First-principles data

OZr3 (R-3c), [0001] axis strained uniaxially by +1% by PBE → average transverse strain -0.291 %
211 MAX phase AlCZr2, [0001] axis strained uniaxially by +1% by r2SCAN → average transverse strain -0.184 %
H3Li2Na (P-3m1), [11-20] axis strained uniaxially by -2% by PBEsol → average transverse strain 0.262 %
CaOsO3 (I4/mcm), +2.25% uniaxial strain along [110] by PBE → average transverse strain -0.550 %
tetragonal tungsten disilicide, [110] axis strained uniaxially by -1.2% by PBEsol → average transverse strain 0.171 %
HfTe6VZr (P3m1), [1-100] axis strained uniaxially by +3% by PBE+D3(BJ) → average transverse strain -0.710 %
AgLi3Nd2 (R-3m), [0001] axis strained uniaxially by +1% by PBEsol → average transverse strain -0.324 %
ordered W0.5Mo0.5Co3 (P-6m2), [11-20] axis strained uniaxially by -2% by PBE → average transverse strain 0.524 %
C2NbSi (P3m1), [1-100] axis strained uniaxially by +0.75% by PBEsol → average transverse strain -0.182 %
karelianite (vanadium(III) oxide), [0001] axis strained uniaxially by -2.4% by PBEsol → average transverse strain 0.984 %
In3GaTe2Se2 (P3m1), -3% uniaxial strain along [1-100] by PBE+D3(BJ) → average transverse strain 0.798 %
MoS2Te6W3 (Pm), [100] axis strained uniaxially by -1.2% by r2SCAN+D3(BJ) → average transverse strain 0.404 %